Formula; Space group; Method; Remark; Formation energy [eV per atom]
LiNbO2 (lithium niobite); #156; GGA-PBEsol; -; -2.26
WReS2Te2; #6; PET-MAD-S 1.6 (machine-learned potential); doubtful: it includes the strain energy of another functional's geometry; -0.30
Fe7PtPd6 intermetallic; #123; GGA-PBE; doubtful: it includes the strain energy of another functional's geometry; -0.06
Cr5B2P; #140; GGA-PBE; -; -0.48
Fe3AuAlB7; Pm; GGA-PBEsol; -; -0.05
InAlPSb; #115; GGA-PBEsol; -; -0.17
In4Al2As3Sb3; #156; revPBE+D3(BJ); doubtful: it includes the strain energy of another functional's geometry; -0.08
magnesium mercury selenide (MgHgSe2); #166; PET-MAD-S 1.6 (machine-learned potential); -; -0.72
SbBiSe2Te; #160; r2SCAN+D3(BJ); -; -0.29
Ge5SiN8; R-3m; PET-OMAD-S+D3(BJ) (machine-learned potential); -; -0.44
Nb3Ru2Al3 intermetallic; #25; GGA-PBEsol; doubtful: it includes the strain energy of another functional's geometry; -0.32
magnesium cadmium oxide (Mg5CdO6); #8; GGA-PBEsol; -; -2.39